In3AlAs4 (P-43m), Mo_In, atomically ordered alloy
functional: HSE06
closest molybdenum–arsenic distance, charge state 0: 2.53 angstrom
Mo off-site displacement, q = 0: 0.04 angstrom

CuAu-ordered GaAlAs2 (P-4m2), Mo_Al, atomically ordered alloy
functional: r2SCAN
remark: this charge state isn't settled
closest molybdenum–arsenic distance, charge state 0: 2.46 angstrom
Mo off-site displacement, q = 0: 0.03 angstrom